crystal; symmetry; method; remark; result; observed
L21 Ru2VGe; -; optB86b-vdW; -; magnetic moment per atom 0.25 μ_B/atom; -
bismuthinite (Bi2S3); Pnma; r2SCAN+D4; the highest polar mode's; TO(Γ) frequency 306 cm-1; -
Fe2BP3O12; P63/m; DFT (PBE); -; Fe spin moment 3.77 Bohr magnetons; -
ZnMoO4; P-1; HSEsol; -; ΔEf -1.86 eV/atom; formation enthalpy = -1139.7 kJ/mol